ωB97M-V/SMD//B3LYP-D4 predicts that the first intermediate in the aqueous cleavage of the Si-N bond of Si(SiH3)2(NH2)-NHSiH3 (a cluster model of silicon-rich nitride) by water (helped by H3PO4) (3 further explicit waters, etchant at 1 mol/L, associative path; at this point: adduct) has a Wiberg index of the scissile Si–N bond to the leaving group of 0.77, a net atomic charge of the silicon centre from intrinsic atomic orbitals of 0.93 e, a leaving-nitrogen IAO charge of -1.15 e and a Wiberg bond order of the new Si–O bond of 0.45. ωB97M-V/SMD//B3LYP-D4 gives the second intermediate in the aqueous cleavage of the Si-N bond of Si(NHSiH3)(NH2)2-NH2 (a cluster model of silicon nitride) by HO2⁻ (keeping its O-O bond) (3 further explicit waters, etchant at 1 mol/L, associative path; at this point: adduct) a Wiberg index of the scissile Si–N bond to the leaving group of 0.35, a net atomic charge of the silicon centre from intrinsic atomic orbitals of 1.71 e, a leaving-nitrogen IAO charge of -0.77 e and a Wiberg bond order of the new Si–O bond of 0.57.